Relaxed structures from a DFT study of these cases:
- the reaction Ni(Me2amd)* + Cl* + H(Me2amd)(g) → Ni(Me2amd)2* + HCl(g) (Me2amd = N,N'-dimethylacetamidinate) at the added Ni atom (originally bonded to 4 Cl) on NiCl2(10-14) with one added NiCl2 unit
- the reaction Ni(Me2amd)2* → Ni(Me2amd)2(g) (Me2amd = N,N'-dimethylacetamidinate) at the added Ni atom (originally bonded to 4 Cl) on NiCl2(10-14) with one added NiCl2 unit
- the reaction Ni* + 2 Cl* → NiCl2(g) at the added Ni atom (originally bonded to 4 Cl) on NiCl2(10-14) with one added NiCl2 unit
- the reaction Ni* + 2 Cl* + 2 H(Me2amd)(g) → Ni(Me2amd)2(g) + 2 HCl(g) (Me2amd = N,N'-dimethylacetamidinate) at the added Ni atom (originally bonded to 4 Cl) on NiCl2(10-14) with one added NiCl2 unit
- the etch reaction NiCl2(s) + 2 H(Me2amd)(g) → Ni(Me2amd)2(g) + 2 HCl(g) (Me2amd = N,N'-dimethylacetamidinate) of bulk NiCl2 (R-3m)
- the added Ni atom (originally bonded to 4 Cl) carrying 1 Me2amd (the surface has 1 Cl fewer; Me2amd = N,N'-dimethylacetamidinate) on NiCl2(10-14) with one added NiCl2 unit
- the added Ni atom (originally bonded to 4 Cl) carrying 2 Me2amd (the surface has 2 Cl fewer; Me2amd = N,N'-dimethylacetamidinate) on NiCl2(10-14) with one added NiCl2 unit

They can include metastable forms and reference structures, such as a clean host or a free molecule. Learned potentials proposed many of the starting structures, and made any amorphous part.

A slab (C8Cl48H18N4Ni25, net moment 50 μB), relaxed in r2SCAN+rVV10 with the first 18 atoms held:
103
Lattice="12.4831 0 0 -4.6805 11.5724 0 0 0 30" pbc="T T F"
Cl 9.55 1.821 6
Cl 6.689 3.749 6
Cl 3.828 5.678 6
Cl 0.968 7.607 6
Cl -1.893 9.536 6
Cl 7.73 11.464 6
Cl 4.924 1.132 6.312
Cl 2.064 3.06 6.312
Cl -0.797 4.989 6.312
Cl 8.825 6.918 6.312
Cl 5.965 8.847 6.312
Cl 3.104 10.775 6.312
Ni 7.295 1.563 6.384
Ni 4.435 3.492 6.384
Ni 1.574 5.42 6.384
Ni -1.287 7.349 6.384
Ni 8.336 9.278 6.384
Ni 5.475 11.207 6.384
Cl 2.523 0.64 8.743
Ni 4.871 1.049 8.713
Cl 7.227 1.46 8.705
Ni 2 2.971 8.713
Cl 4.364 3.384 8.702
Ni -0.865 4.895 8.729
Cl 1.497 5.31 8.7
Ni 8.764 6.819 8.728
Cl -1.361 7.237 8.703
Cl 3.547 8.365 8.741
Ni 5.905 8.754 8.712
Cl 8.262 9.164 8.7
Ni 3.047 10.695 8.713
Cl 5.401 11.1 8.702
Cl -0.352 2.571 8.756
Cl 9.273 4.495 8.778
Cl 6.415 6.423 8.755
Cl 0.695 10.288 8.75
Cl 0.145 0.149 11.122
Ni 2.482 0.576 11.123
Cl 4.823 0.97 11.107
Ni -0.395 2.498 11.15
Cl 1.963 2.897 11.099
Cl -0.89 4.831 11.121
Cl 3.983 5.976 11.122
Ni 6.365 6.356 11.148
Cl 8.715 6.769 11.12
Ni 3.503 8.302 11.122
Cl 5.849 8.691 11.097
Ni 0.651 10.224 11.134
Cl 2.992 10.621 11.106
Ni 9.221 4.418 11.186
Cl 1.137 7.883 11.172
Cl -1.7 9.797 11.171
Cl 9.763 2.105 11.253
Cl 6.87 4.054 11.253
Ni 0.054 0.014 13.419
Ni 3.892 5.844 13.418
Ni 1.069 7.778 13.484
Ni -1.771 9.693 13.483
Cl 2.43 0.464 13.558
Cl -0.354 2.365 13.563
Cl 4.442 3.642 13.65
Cl 9.195 4.381 13.556
Cl 6.227 6.35 13.558
Cl 3.42 8.214 13.558
Cl 0.592 10.137 13.576
Cl 5.609 11.265 13.649
Cl 7.361 1.662 13.671
Ni 9.743 2.002 13.734
Ni 6.787 3.999 13.733
Cl 1.653 5.592 13.907
Cl -1.175 7.514 13.917
Cl 8.465 9.416 13.901
N 9.702 2.122 15.817
N 6.916 4.012 15.815
H 10.557 4.032 15.804
H 8.39 5.495 15.82
Ni 7.627 2.06 15.948
H 3.721 1.722 16.09
H 4.066 9.88 16.078
H 4.735 5.47 16.34
H 6.818 6.086 16.338
H 11.866 0.645 16.361
C 9.735 0.869 16.396
H -0.826 2.787 16.379
C 10.613 3.115 16.386
C 5.74 3.579 16.395
C 7.497 5.229 16.382
N 8.547 0.356 16.499
N 5.703 2.286 16.501
H 3.68 4.079 16.644
H 6.284 10.713 16.617
C 10.995 0.205 16.847
C 4.66 4.509 16.847
C 3.648 10.541 16.845
H 4.718 0.506 16.895
C 4.495 1.57 16.85
H 2.577 10.356 16.9
H 10.334 3.348 17.421
H 7.784 5.071 17.429
H 4.096 1.881 17.822
H 4.094 10.279 17.811
H 11.12 0.317 17.929
H 4.738 4.689 17.924

A slab (C8Cl48H18N4Ni25, net moment 50 μB), relaxed in r2SCAN+rVV10 with the first 18 atoms held:
103
Lattice="12.4831 0 0 -4.6805 11.5724 0 0 0 30" pbc="T T F"
Cl 9.55 1.821 6
Cl 6.689 3.749 6
Cl 3.828 5.678 6
Cl 0.968 7.607 6
Cl -1.893 9.536 6
Cl 7.73 11.464 6
Cl 4.924 1.132 6.312
Cl 2.064 3.06 6.312
Cl -0.797 4.989 6.312
Cl 8.825 6.918 6.312
Cl 5.965 8.847 6.312
Cl 3.104 10.775 6.312
Ni 7.295 1.563 6.384
Ni 4.435 3.492 6.384
Ni 1.574 5.42 6.384
Ni -1.287 7.349 6.384
Ni 8.336 9.278 6.384
Ni 5.475 11.207 6.384
Cl 2.523 0.638 8.741
Ni 4.87 1.047 8.714
Cl 7.224 1.46 8.704
Ni 1.999 2.969 8.714
Cl 4.36 3.383 8.701
Ni -0.866 4.893 8.729
Cl 1.497 5.308 8.7
Ni 8.763 6.818 8.728
Cl -1.364 7.236 8.703
Cl 3.548 8.363 8.74
Ni 5.904 8.752 8.714
Cl 8.26 9.165 8.7
Ni 3.045 10.694 8.714
Cl 5.401 11.098 8.701
Cl -0.35 2.568 8.753
Cl 9.273 4.493 8.781
Cl 6.415 6.423 8.754
Cl 0.694 10.285 8.751
Cl 0.144 0.151 11.124
Ni 2.482 0.575 11.124
Cl 4.823 0.971 11.107
Ni -0.395 2.497 11.149
Cl 1.964 2.894 11.1
Cl -0.891 4.828 11.121
Cl 3.987 5.975 11.123
Ni 6.365 6.356 11.148
Cl 8.712 6.77 11.12
Ni 3.504 8.302 11.122
Cl 5.849 8.692 11.098
Ni 0.652 10.223 11.134
Cl 2.993 10.621 11.106
Ni 9.22 4.417 11.187
Cl 1.141 7.882 11.172
Cl -1.702 9.799 11.172
Cl 9.763 2.101 11.253
Cl 6.871 4.052 11.254
Ni 0.054 0.014 13.42
Ni 3.895 5.843 13.419
Ni 1.068 7.78 13.484
Ni -1.77 9.693 13.484
Cl 2.429 0.465 13.56
Cl -0.354 2.364 13.563
Cl 9.197 4.383 13.556
Cl 6.228 6.348 13.561
Cl 3.422 8.213 13.558
Cl 0.594 10.137 13.576
Cl 5.609 11.262 13.65
Cl 7.368 1.667 13.673
Ni 9.747 2.002 13.734
Cl 4.439 3.64 13.653
Ni 6.787 4.002 13.735
Cl 1.655 5.593 13.902
Cl -1.175 7.513 13.92
Cl 8.466 9.416 13.901
N 9.708 2.125 15.818
N 6.916 4.013 15.818
H 10.551 4.041 15.814
H 8.382 5.506 15.821
Ni 7.631 2.062 15.95
H 3.707 1.758 16.113
H 4.031 9.886 16.063
H 6.807 6.086 16.345
H 11.873 0.655 16.372
C 9.741 0.873 16.398
H -0.815 2.798 16.358
C 10.622 3.117 16.385
C 5.741 3.575 16.396
C 7.492 5.233 16.385
H 4.729 5.463 16.356
N 8.553 0.36 16.501
N 5.707 2.281 16.494
H 6.293 10.719 16.608
H 3.681 4.065 16.653
C 11.001 0.209 16.85
H 4.715 0.491 16.818
C 4.503 1.558 16.839
C 3.651 10.547 16.85
C 4.66 4.498 16.857
H 2.58 10.374 16.946
H 10.357 3.337 17.427
H 7.784 5.075 17.43
H 4.137 1.818 17.838
H 4.132 10.274 17.795
H 11.12 0.309 17.933
H 4.74 4.67 17.935

A slab (C8Cl48H18N4Ni25, net moment 50 μB), relaxed in r2SCAN+rVV10 with the first 18 atoms held:
103
Lattice="12.4831 0 0 -4.6805 11.5724 0 0 0 30" pbc="T T F"
Cl 9.55 1.821 6
Cl 6.689 3.749 6
Cl 3.828 5.678 6
Cl 0.968 7.607 6
Cl -1.893 9.536 6
Cl 7.73 11.464 6
Cl 4.924 1.132 6.312
Cl 2.064 3.06 6.312
Cl -0.797 4.989 6.312
Cl 8.825 6.918 6.312
Cl 5.965 8.847 6.312
Cl 3.104 10.775 6.312
Ni 7.295 1.563 6.384
Ni 4.435 3.492 6.384
Ni 1.574 5.42 6.384
Ni -1.287 7.349 6.384
Ni 8.336 9.278 6.384
Ni 5.475 11.207 6.384
Cl 2.528 0.637 8.744
Ni 4.873 1.049 8.713
Cl 7.225 1.462 8.704
Ni 2.001 2.971 8.713
Cl 4.361 3.386 8.702
Ni -0.864 4.896 8.728
Cl 1.496 5.313 8.7
Ni 8.764 6.82 8.728
Cl -1.364 7.24 8.703
Cl 3.552 8.364 8.743
Ni 5.907 8.754 8.714
Cl 8.261 9.168 8.7
Ni 3.048 10.696 8.714
Cl 5.401 11.101 8.702
Cl -0.346 2.569 8.756
Cl 9.276 4.495 8.78
Cl 6.419 6.424 8.754
Cl 0.699 10.285 8.753
Cl 0.15 0.146 11.125
Ni 2.485 0.574 11.124
Cl 4.825 0.97 11.107
Cl 1.965 2.897 11.098
Cl -0.89 4.833 11.119
Cl 3.992 5.976 11.125
Ni 6.369 6.358 11.148
Cl 8.714 6.773 11.12
Ni 3.509 8.304 11.124
Cl 5.852 8.694 11.099
Ni 0.655 10.223 11.136
Cl 2.995 10.623 11.107
Ni -0.391 2.498 11.15
Ni 9.224 4.419 11.186
Cl 1.146 7.881 11.174
Cl -1.695 9.793 11.175
Cl 9.769 2.103 11.256
Cl 6.876 4.054 11.256
Ni 0.06 0.016 13.421
Ni 3.899 5.845 13.421
Ni 1.071 7.781 13.487
Ni -1.767 9.694 13.486
Cl 2.435 0.465 13.557
Cl -0.345 2.369 13.56
Cl 9.204 4.385 13.554
Cl 6.232 6.352 13.561
Cl 3.426 8.215 13.56
Cl 0.598 10.137 13.576
Cl 7.367 1.671 13.68
Ni 9.752 2.008 13.737
Cl 4.445 3.644 13.658
Ni 6.791 4.008 13.736
Cl 5.615 11.272 13.656
Cl 1.659 5.595 13.903
Cl -1.172 7.515 13.926
Cl 8.469 9.419 13.91
N 9.716 2.135 15.82
N 6.926 4.028 15.818
H 10.549 4.054 15.821
H 8.384 5.529 15.797
Ni 7.638 2.075 15.955
H 3.757 1.69 16.08
H 4.072 9.895 16.091
H -0.803 2.812 16.34
H 4.743 5.483 16.341
H 11.878 0.66 16.374
C 9.747 0.883 16.402
C 10.632 3.126 16.384
C 5.753 3.596 16.403
C 7.509 5.248 16.378
H 6.818 6.097 16.357
N 8.558 0.372 16.506
N 5.718 2.303 16.512
H 6.295 10.728 16.621
H 3.693 4.091 16.656
C 11.006 0.219 16.855
C 4.514 1.584 16.865
C 4.673 4.525 16.854
H 2.584 10.378 16.912
C 3.656 10.559 16.857
H 4.751 0.526 16.962
H 10.381 3.336 17.431
H 7.823 5.087 17.416
H 4.085 1.93 17.811
H 4.101 10.299 17.823
H 11.126 0.327 17.938
H 4.753 4.712 17.93

A slab (C8Cl48H18N4Ni25, net moment 48 μB), relaxed in r2SCAN+rVV10 with the first 18 atoms held:
103
Lattice="12.4831 0 0 -4.6805 11.5724 0 0 0 30" pbc="T T F"
Cl 9.55 1.821 6
Cl 6.689 3.749 6
Cl 3.828 5.678 6
Cl 0.968 7.607 6
Cl -1.893 9.536 6
Cl 7.73 11.464 6
Cl 4.924 1.132 6.312
Cl 2.064 3.06 6.312
Cl -0.797 4.989 6.312
Cl 8.825 6.918 6.312
Cl 5.965 8.847 6.312
Cl 3.104 10.775 6.312
Ni 7.295 1.563 6.384
Ni 4.435 3.492 6.384
Ni 1.574 5.42 6.384
Ni -1.287 7.349 6.384
Ni 8.336 9.278 6.384
Ni 5.475 11.207 6.384
Ni 4.857 1.042 8.716
Cl 7.221 1.456 8.7
Ni 1.99 2.961 8.723
Cl 4.355 3.38 8.699
Ni -0.86 4.885 8.722
Cl 1.498 5.306 8.701
Cl 6.411 6.435 8.748
Ni 8.769 6.824 8.714
Cl -1.358 7.236 8.699
Ni 5.91 8.768 8.715
Cl 8.266 9.17 8.7
Ni 3.05 10.695 8.715
Cl 5.406 11.104 8.702
Cl 2.508 0.635 8.76
Cl -0.354 2.558 8.757
Cl 9.274 4.494 8.754
Cl 3.557 8.362 8.756
Cl 0.699 10.284 8.752
Cl 4.822 0.976 11.105
Cl 1.961 2.904 11.108
Ni 9.237 4.421 11.147
Cl -0.903 4.837 11.105
Ni 6.376 6.38 11.127
Cl 8.721 6.765 11.101
Ni 3.523 8.311 11.137
Cl 5.865 8.699 11.108
Ni 0.662 10.232 11.133
Cl 3.005 10.627 11.109
Ni 2.453 0.576 11.156
Ni -0.412 2.474 11.164
Cl 6.855 4.046 11.15
Cl 4.008 5.966 11.184
Cl 1.165 7.882 11.19
Cl -1.683 9.8 11.165
Cl 0.139 0.158 11.275
Cl 9.718 2.119 11.265
Ni 6.8 3.949 13.446
Cl -0.408 2.486 13.517
Ni 3.96 5.886 13.492
Ni 1.114 7.805 13.499
Ni -1.748 9.712 13.463
Cl 2.488 0.491 13.567
Cl 9.141 4.422 13.554
Cl 6.312 6.31 13.568
Cl 3.472 8.233 13.576
Cl 0.625 10.147 13.573
Cl 5.548 11.321 13.668
Ni 0.053 0.082 13.781
Cl 7.323 1.763 13.819
Ni 9.676 2.013 13.77
Cl 8.513 9.379 13.846
Cl 4.542 3.699 13.909
Cl -1.127 7.528 13.94
Cl 1.713 5.618 13.955
N -0.027 0.262 15.886
N 9.854 2.017 15.879
H 2.728 3.201 15.911
H 9.021 0.109 16.016
H 6.319 10.347 16.021
H -0.199 5.348 16.093
Ni -0.721 2.043 16.154
H 7.722 3.639 16.182
H -2.43 10.453 16.256
C 1.188 0.716 16.396
C 9.813 3.318 16.376
H 3.276 0.302 16.537
H 7.937 1.391 16.545
N 1.123 2.003 16.481
N -1.452 3.741 16.455
C 8.976 1.054 16.551
H 8.651 5.1 16.583
H 7.911 9.827 16.564
C 7.208 10.663 16.56
H -1.807 5.804 16.669
C 2.202 2.894 16.819
C 8.562 4.029 16.757
C -1.006 5.071 16.774
C -2.356 11.405 16.781
H 1.792 3.789 17.286
H 2.917 2.433 17.505
H 9.297 0.896 17.587
H 6.935 10.907 17.594
H 8.346 3.869 17.818
H -0.622 5.105 17.798
H -2.378 11.202 17.856

A slab (C8Cl48H18N4Ni25, net moment 48 μB), relaxed in r2SCAN+rVV10 with the first 18 atoms held:
103
Lattice="12.4831 0 0 -4.6805 11.5724 0 0 0 30" pbc="T T F"
Cl 9.55 1.821 6
Cl 6.689 3.749 6
Cl 3.828 5.678 6
Cl 0.968 7.607 6
Cl -1.893 9.536 6
Cl 7.73 11.464 6
Cl 4.924 1.132 6.312
Cl 2.064 3.06 6.312
Cl -0.797 4.989 6.312
Cl 8.825 6.918 6.312
Cl 5.965 8.847 6.312
Cl 3.104 10.775 6.312
Ni 7.295 1.563 6.384
Ni 4.435 3.492 6.384
Ni 1.574 5.42 6.384
Ni -1.287 7.349 6.384
Ni 8.336 9.278 6.384
Ni 5.475 11.207 6.384
Ni 4.859 1.041 8.708
Cl 7.223 1.454 8.7
Ni 1.991 2.964 8.724
Cl 4.358 3.381 8.699
Ni -0.862 4.888 8.726
Cl 1.496 5.309 8.702
Cl 6.414 6.439 8.747
Ni 8.769 6.826 8.721
Cl -1.362 7.24 8.701
Ni 5.911 8.768 8.717
Cl 8.266 9.172 8.703
Cl 0.7 10.279 8.744
Ni 3.051 10.693 8.713
Cl 5.407 11.103 8.705
Cl 2.51 0.637 8.751
Cl -0.354 2.561 8.767
Cl 9.271 4.5 8.761
Cl 3.559 8.359 8.754
Ni 2.467 0.581 11.142
Cl 4.829 0.969 11.088
Cl 1.965 2.91 11.107
Cl 6.844 4.056 11.134
Cl -0.916 4.841 11.111
Ni 6.373 6.382 11.13
Cl 8.715 6.76 11.118
Ni 3.521 8.306 11.134
Cl 5.863 8.696 11.11
Ni 0.662 10.224 11.125
Cl 3.001 10.618 11.106
Cl 9.713 2.119 11.244
Ni -0.419 2.473 11.167
Ni 9.229 4.412 11.159
Cl 4.007 5.964 11.181
Cl 1.162 7.877 11.18
Cl -1.678 9.794 11.17
Cl 0.172 0.17 11.274
Ni 6.759 3.92 13.429
Cl -0.453 2.496 13.502
Ni 3.949 5.88 13.488
Ni 1.095 7.785 13.487
Ni -1.753 9.707 13.475
Cl 2.551 0.498 13.554
Cl 7.232 1.695 13.614
Cl 9.093 4.344 13.595
Cl 6.299 6.295 13.572
Cl 3.462 8.23 13.582
Cl 0.625 10.127 13.576
Cl 5.629 11.319 13.558
Ni 0.151 0.187 13.843
Ni 9.565 1.942 13.775
Cl 4.516 3.69 13.924
Cl 1.702 5.604 13.922
Cl -1.148 7.516 13.925
Cl 8.5 9.457 13.876
H -0.64 4.467 15.665
H 2.417 11.205 15.679
H 2.937 1.845 15.777
H 5.682 9.47 15.81
N 9.367 1.84 15.947
N 0.416 0.508 16.009
Ni 11.129 1.18 16.248
H 7.732 3.172 16.167
C 8.872 0.587 16.336
C 0.892 1.785 16.338
N -0.124 2.581 16.35
H 9.334 3.889 16.336
H -2.609 10.809 16.38
C 7.439 0.235 16.526
C -0.154 4.006 16.528
H 8.289 10.061 16.527
N 5.203 11.372 16.461
H 6.813 1.123 16.56
C 2.312 2.097 16.636
C 8.741 3.006 16.564
H 0.845 4.434 16.619
H 4.156 9.564 16.706
C 5.176 9.949 16.652
C -3.637 10.973 16.725
H 2.45 3.149 16.87
H -0.736 4.249 17.421
H 2.623 11.226 17.44
H 2.657 1.498 17.482
H 5.71 9.687 17.569
H 8.674 2.899 17.652
H -3.618 11.155 17.805

A slab (C8Cl48H18N4Ni25, net moment 48 μB), relaxed in r2SCAN+rVV10 with the first 18 atoms held:
103
Lattice="12.4831 0 0 -4.6805 11.5724 0 0 0 30" pbc="T T F"
Cl 9.55 1.821 6
Cl 6.689 3.749 6
Cl 3.828 5.678 6
Cl 0.968 7.607 6
Cl -1.893 9.536 6
Cl 7.73 11.464 6
Cl 4.924 1.132 6.312
Cl 2.064 3.06 6.312
Cl -0.797 4.989 6.312
Cl 8.825 6.918 6.312
Cl 5.965 8.847 6.312
Cl 3.104 10.775 6.312
Ni 7.295 1.563 6.384
Ni 4.435 3.492 6.384
Ni 1.574 5.42 6.384
Ni -1.287 7.349 6.384
Ni 8.336 9.278 6.384
Ni 5.475 11.207 6.384
Ni 4.866 1.047 8.721
Cl 7.221 1.453 8.705
Cl -0.334 2.568 8.747
Ni 2.008 2.976 8.72
Cl 4.365 3.385 8.704
Cl 9.266 4.502 8.72
Ni -0.859 4.897 8.706
Cl 1.508 5.315 8.699
Ni 8.76 6.83 8.715
Cl -1.359 7.243 8.698
Ni 5.906 8.754 8.725
Cl 8.261 9.174 8.701
Ni 3.045 10.687 8.72
Cl 5.401 11.094 8.703
Cl 2.517 0.643 8.763
Cl 6.407 6.432 8.778
Cl 3.55 8.355 8.772
Cl 0.69 10.284 8.765
Cl 4.815 0.977 11.116
Ni -0.394 2.513 11.141
Cl 1.965 2.913 11.117
Ni 9.208 4.416 11.088
Cl -0.889 4.84 11.074
Cl 8.729 6.78 11.095
Cl 5.859 8.698 11.123
Ni 0.648 10.227 11.146
Cl 2.994 10.618 11.115
Cl 0.135 0.166 11.188
Ni 2.475 0.589 11.151
Cl 9.772 2.086 11.152
Cl 4.011 5.968 11.228
Ni 6.386 6.361 11.187
Cl 1.152 7.88 11.207
Ni 3.517 8.3 11.16
Cl -1.713 9.809 11.201
Cl 6.856 4.07 11.261
Cl 9.28 4.401 13.397
Ni 0.041 0.101 13.51
Ni 3.987 5.868 13.537
Ni 1.094 7.796 13.516
Ni -1.778 9.737 13.512
Cl 2.422 0.514 13.587
Cl 7.394 1.684 13.583
Ni 9.648 2.033 13.557
Cl -0.438 2.44 13.571
Cl 6.332 6.354 13.625
Cl 3.454 8.241 13.602
Cl 0.587 10.151 13.573
Ni 6.956 3.951 13.83
Cl 5.586 11.364 13.764
Cl 4.595 3.713 13.985
Cl 1.71 5.622 13.965
Cl -1.17 7.547 13.955
Cl 8.46 9.482 13.979
H 2.641 10.897 15.431
H -0.989 4.727 15.543
H 8.56 6.83 15.642
H 12.036 0.556 15.922
N 7.518 3.824 15.893
H 6.242 0.527 16.123
Ni 8.952 2.503 16.238
C 8.46 4.8 16.243
H 4.678 9.877 16.163
N 9.619 4.231 16.278
C 2.446 11.499 16.324
C -1.588 4.873 16.445
H 5.743 2.897 16.474
C 8.169 6.24 16.477
H 7.098 6.419 16.534
H -0.29 2.165 16.635
H -1.694 5.945 16.616
N 8.233 0.789 16.655
H 5.705 4.644 16.662
C 9.453 0.315 16.843
C 11.727 1.191 16.773
C 6.339 3.758 16.766
N 10.304 1.344 16.872
H 6.196 10.289 16.969
C 5.12 10.446 16.982
H 2.222 10.825 17.16
H -1.06 4.418 17.285
H 8.647 6.595 17.391
H 12.143 0.742 17.682
H 6.633 3.648 17.815
H 4.713 10.058 17.92

A slab (C8Cl48H18N4Ni25, net moment 48 μB), relaxed in r2SCAN+rVV10 with the first 18 atoms held:
103
Lattice="12.4831 0 0 -4.6805 11.5724 0 0 0 30" pbc="T T F"
Cl 9.55 1.821 6
Cl 6.689 3.749 6
Cl 3.828 5.678 6
Cl 0.968 7.607 6
Cl -1.893 9.536 6
Cl 7.73 11.464 6
Cl 4.924 1.132 6.312
Cl 2.064 3.06 6.312
Cl -0.797 4.989 6.312
Cl 8.825 6.918 6.312
Cl 5.965 8.847 6.312
Cl 3.104 10.775 6.312
Ni 7.295 1.563 6.384
Ni 4.435 3.492 6.384
Ni 1.574 5.42 6.384
Ni -1.287 7.349 6.384
Ni 8.336 9.278 6.384
Ni 5.475 11.207 6.384
Ni 4.859 1.045 8.716
Cl 7.222 1.459 8.701
Ni 1.992 2.965 8.722
Cl 4.359 3.383 8.7
Ni -0.858 4.887 8.723
Cl 1.499 5.31 8.702
Ni 8.77 6.826 8.716
Cl -1.358 7.237 8.7
Ni 5.913 8.77 8.715
Cl 8.268 9.172 8.702
Ni 3.053 10.697 8.716
Cl 5.408 11.107 8.705
Cl 2.511 0.638 8.76
Cl -0.355 2.561 8.76
Cl 9.273 4.495 8.761
Cl 6.414 6.436 8.752
Cl 3.558 8.364 8.759
Cl 0.702 10.286 8.752
Cl 4.826 0.979 11.105
Cl 1.965 2.907 11.105
Cl -0.902 4.84 11.108
Ni 6.379 6.383 11.131
Cl 8.721 6.769 11.104
Ni 3.525 8.313 11.139
Cl 5.867 8.702 11.108
Ni 0.665 10.235 11.132
Cl 3.006 10.63 11.11
Ni 2.456 0.579 11.153
Ni -0.409 2.477 11.166
Cl 6.856 4.048 11.163
Ni 9.24 4.424 11.154
Cl 4.012 5.967 11.189
Cl 1.167 7.885 11.19
Cl -1.677 9.801 11.164
Cl 0.142 0.161 11.276
Cl 9.718 2.122 11.276
Cl -0.4 2.492 13.517
Ni 6.801 3.957 13.462
Ni 3.964 5.89 13.496
Ni 1.115 7.811 13.499
Ni -1.743 9.715 13.462
Cl 2.495 0.495 13.56
Cl 9.145 4.43 13.559
Cl 6.316 6.317 13.572
Cl 3.473 8.237 13.578
Cl 0.628 10.152 13.573
Cl 5.557 11.326 13.682
Ni 0.062 0.089 13.782
Cl 7.33 1.775 13.847
Ni 9.684 2.019 13.782
Cl 8.518 9.386 13.847
Cl 4.546 3.709 13.944
Cl 1.709 5.62 13.939
Cl -1.124 7.533 13.947
N -0.002 0.273 15.89
N 9.878 2.03 15.889
H 9.044 0.124 16.04
H 2.254 3.71 16.015
H 6.34 10.364 16.043
H -0.138 5.345 16.123
Ni -0.694 2.053 16.154
H -2.412 10.457 16.246
H 7.744 3.627 16.25
C 1.219 0.727 16.386
C 9.845 3.333 16.383
H 3.308 0.296 16.52
N 1.152 2.015 16.461
N -1.418 3.753 16.453
H 8.676 5.113 16.532
C 9.004 1.072 16.571
H 7.965 1.411 16.571
H -1.76 5.819 16.64
H 7.936 9.837 16.566
C 7.237 10.676 16.572
H 3.182 2.438 16.826
C 2.21 2.933 16.781
C 8.602 4.053 16.771
C -0.969 5.08 16.778
C -2.329 11.411 16.768
H 9.331 0.919 17.606
H 6.978 10.921 17.608
H 2.009 3.413 17.743
H 8.429 3.955 17.847
H -0.619 5.12 17.815
H -2.349 11.212 17.843
